Computed values

| Formula | System | Theory | Average distance between the defect O and its 2 neighbouring Ge atoms in a supercell of 64 lattice sites sampled at a single k-point [Å] | Average distance between the defect S and its 2 neighbouring Ge atoms in a supercell of 64 lattice sites sampled at a single k-point [Å] | net spin magnetic moment [Bohr magnetons] |
|---|---|---|---|---|---|
| diamond-cubic germanium | O–S complex (O_i–S_Ge), at the measured lattice, charge 0, C1 symmetry | r2SCAN meta-GGA | 1.773 | 2.329 | 0 |